Calculated properties

- tetragonal Sc₂Pd₂Pb in P4/mbm: HSE06 formation energy -0.94 eV/atom
- trigonal Ni₂In₃ in P3̄m1, iridium substituting for indium (6-fold site), 1/18 substitution: HISS density of states within about 0.4 eV of the Fermi level 0.302 states/eV per atom
- orthorhombic CaPtSi in Pnma, (0 1 0) slab, film 6.5 angstroms in thickness: PBEsol calculated band gap 0.00 eV
- Ag12SnSb3 in Fmm2: r2SCAN formation energy 0.03 eV/atom
- hexagonal BaGeAs in P6̄m2, (112̄0) slab, film 4.6 angstroms in thickness: r2SCAN+SOC work function 3.07 eV
- hexagonal YFBr₂ in P6₃/mmc: r2SCAN+D3(BJ) calculated smallest direct gap 4.265 eV
- orthorhombic TaVO₅ in Pnma, silver substituting for vanadium, 1/4 substitution: PBEsol calculated gap between filled and empty levels 0.138 eV
- monoclinic Cd₅STe₄ in Cm, (0 1 0) slab, film 4.5 angstroms in thickness: LDA ionization energy 5.68 eV